Calculated properties

Ni6CuIn3Au2 in #25 by DFT (PBE) -> N(E) within ~0.4 eV of E_F 0.685 states/eV per atom
Nb2C in #164, sulfur incorporated on the carbon sublattice, 25% S-doped by PW91 -> N(E) within ~0.4 eV of E_F 0.534 states/eV per atom
CoNi2Si6 in #71, arsenic incorporated on the silicon sublattice (next to 2 Co and 2 Ni), sublattice concentration 1/24 by r2SCAN meta-GGA -> N(E) within ~0.4 eV of E_F 0.168 states/eV per atom
W2Mo in Fmmm by r2SCAN meta-GGA -> N(E) within ~0.4 eV of E_F 0.479 states/eV per atom
MgFeO2 in #166, neutral iron on the magnesium site, 28 atoms/cell by DFT (PBE) -> N(E) within ~0.4 eV of E_F 0.364 states/eV per atom, near-E_F spin polarization -97.04 %, net magnetic moment of the simulation cell (spin only) 32 Bohr magnetons, largest single-site spin moment (m_max) 3.716 Bohr magnetons
HfZr2TiN4 in #10, carbon incorporated on the nitrogen sublattice (next to 2 Hf, 1 Ti and 3 Zr), sublattice concentration 1/16 by DFT (PBEsol) -> N(E) within ~0.4 eV of E_F 0.343 states/eV per atom
CsCl-type LiHg in #221, zirconium incorporated on the lithium sublattice, sublattice concentration 1/16 by DFT (PBEsol) -> N(E) within ~0.4 eV of E_F 0.382 states/eV per atom
In2BP2As in I-4m2, neutral As-on-B antisite, 30-atom cell by DFT-LDA (remark: doubtful) -> N(E) within ~0.4 eV of E_F 0.221 states/eV per atom
ZrWS4 in Pc by r2SCAN meta-GGA -> N(E) within ~0.4 eV of E_F 0.384 states/eV per atom
Ga4NAs3 in #8, germanium incorporated on the arsenic sublattice (site 2 of 3), 8.33% Ge-doped by DFT-LDA -> N(E) within ~0.4 eV of E_F 0.128 states/eV per atom
AlB2-type VB2 in P6/mmm by DFT-LDA -> N(E) within ~0.4 eV of E_F 0.386 states/eV per atom
ZrAgCu4 in #216, tantalum incorporated on the zirconium sublattice, sublattice concentration 1/4 by DFT (PBEsol) (remark: doubtful: the average over energy may be far from the value at the Fermi level itself, and can even change the other way) -> N(E) within ~0.4 eV of E_F 0.444 states/eV per atom
EuGa4 in #139 by DFT (PBEsol) (remark: doubtful) -> N(E) within ~0.4 eV of E_F 0.610 states/eV per atom, near-E_F spin polarization 58.63 %
Na9Cd2Ag16 in #189, distant pair by rev-vdW-DF2 -> N(E) within ~0.4 eV of E_F 0.268 states/eV per atom
BaFeNiAl9 in P-6m2 by DFT (PBE) -> N(E) within ~0.4 eV of E_F 0.268 states/eV per atom
Ta2Mo2S5Te3 in #8, indium incorporated on the molybdenum sublattice (12-fold site), 12.5% In-doped by r2SCAN meta-GGA (remark: doubtful: the average over energy may be far from the value at the Fermi level itself, and can even change the other way) -> N(E) within ~0.4 eV of E_F 0.368 states/eV per atom